compound	symmetry	method	result	lab value
KSCl$_5$	P1	r2SCAN	density 2.05 g/cm³; cohesive energy 2.25 eV/atom	-
dilithium carbonate	Cmc2$_1$	r2SCAN	density 2.18 g/cm³; energy above competing phases 26 meV/atom; cohesive energy 5.21 eV/atom	Li2CO3 (monoclinic, C2/c): density 2.111 g/cm³
CsYO$_2$	P6$_3$/mmc	r2SCAN	density 5.71 g/cm³; energy above competing phases -40 meV/atom; cohesive energy 5.51 eV/atom	-
silver antimony disulfide	Fdd2	r2SCAN+rVV10	density 5.65 g/cm³; energy above competing phases 24 meV/atom; cohesive energy 3.27 eV/atom	AgSbS2 (miargyrite, C2/c): density 5.25 g/cm³ (specific gravity of mineral)
KNaHF	R3m	r2SCAN+rVV10	density 2.12 g/cm³; energy above competing phases 48 meV/atom; cohesive energy 2.92 eV/atom	-
Li2RhN	P-3m1	r2SCAN	density 4.67 g/cm³; energy above competing phases 34 meV/atom; cohesive energy 3.66 eV/atom; states at Fermi level 0.33 per eV per atom	-
SrNiN	P4$_2$/mmc	r2SCAN+rVV10	density 5.42 g/cm³; cohesive energy 4.55 eV/atom	-
petedunnite (CaZnSi2O6)	C2/c	r2SCAN	density 3.85 g/cm³; energy above competing phases 10 meV/atom; cohesive energy 5.87 eV/atom	-
MgBeIn2Te5	P1	r2SCAN	density 5.03 g/cm³; energy above competing phases 30 meV/atom	-
K$_4$Nb$_3$SbO$_{12}$	Cm	r2SCAN	density 4.89 g/cm³; cohesive energy 5.49 eV/atom	-
Rb$_3$TmU$_3$O$_{12}$	R$\bar{3}$m	r2SCAN	density 7.12 g/cm³; energy above competing phases 52 meV/atom	-
Ba$_9$Nb$_2$O$_8$(PO$_4$)$_4$	P$\bar{3}$m1	r2SCAN	density 5.27 g/cm³; energy above competing phases 30 meV/atom; cohesive energy 6.03 eV/atom	-
Na2Mg(CO3)2	R-3	r2SCAN	density 2.77 g/cm³; energy above competing phases -9 meV/atom; cohesive energy 5.32 eV/atom	density 2.73 g/cm³ (eitelite)
Cs$_3$Pb$_2$I$_3$Cl$_4$	I4/mmm	r2SCAN+rVV10	density 4.47 g/cm³; energy above competing phases 15 meV/atom; cohesive energy 3.16 eV/atom	-
YCo$_3$Ge$_2$	P6/mmm	PBE	density 7.76 g/cm³; energy above competing phases 36 meV/atom; cohesive energy 4.92 eV/atom; states at Fermi level 0.44 per eV per atom	-
Ca$_3$Ni$_4$Ga$_4$	I$\bar{4}$3m	r2SCAN	density 5.35 g/cm³; energy above competing phases -36 meV/atom; cohesive energy 3.80 eV/atom; states at Fermi level 0.40 per eV per atom	-
Nb$_3$SnH	Ama2	r2SCAN	density 8.57 g/cm³; energy above competing phases -36 meV/atom; cohesive energy 5.27 eV/atom; states at Fermi level 0.28 per eV per atom	-
Na$_2$LiI$_3$Br$_2$	C2/m	r2SCAN+rVV10	density 3.98 g/cm³; energy above competing phases 54 meV/atom; cohesive energy 2.60 eV/atom	-
orthorhombic ruthenium diboride	-	r2SCAN	density 7.58 g/cm³; energy above competing phases -14 meV/atom; cohesive energy 6.54 eV/atom; states at Fermi level 0.18 per eV per atom	density 7.567 g/cm³ (X-ray)
Li3Ge	Fm-3m	r2SCAN	density 2.60 g/cm³; energy above competing phases 31 meV/atom; cohesive energy 2.50 eV/atom; states at Fermi level 0.32 per eV per atom	-
La$_2$SnS$_4$	Cc	r2SCAN+rVV10	density 5.12 g/cm³; energy above competing phases 43 meV/atom; cohesive energy 5.38 eV/atom	-
calcium hexafluoroplumbate(IV)	R$\bar{3}$	r2SCAN	density 4.42 g/cm³; energy above competing phases 2 meV/atom; cohesive energy 4.18 eV/atom	-
HfRh$_2$Be	Fm$\bar{3}$m	r2SCAN	density 11.53 g/cm³; energy above competing phases 87 meV/atom; cohesive energy 6.08 eV/atom; states at Fermi level 0.11 per eV per atom	-
HfSiTe	P4/nmm	r2SCAN+rVV10	density 8.35 g/cm³; energy above competing phases -23 meV/atom; cohesive energy 5.48 eV/atom; states at Fermi level 0.21 per eV per atom	density 8.47 g/cm³ (calculated from lattice parameters)